First-principles data

HSE06 ΔSCF on r2SCAN+rVV10 geometries predicts that an N atom (in ClH4HfN2; bonded to 2 H and Hf; one of 2 alike) of the adsorbed product of the step N-HfCl2(NH2)* + NH3 → N-HfCl(NH2)2* + HCl (earlier: HfCl4 binds at N-H and loses Cl as HCl, then NH3 replaces the grafted group's Cl with NH2, releasing HCl) on β-Si3N4(0001) surface with 6.0 NH2 and 6.0 NH groups per nm² (surface concentration Γ = 0.67 nm⁻²) (remark: its lab check passed, but had no case like this; the product may have lower forms) has a N 1s core-level binding energy (CLBE, from the surface's pre-adsorption vacuum level, aligned to one measured peak) of 400.80 eV and a nitrogen 1s core-electron binding energy shift (ΔCEBE) from the same level in the substrate of 0.36 eV.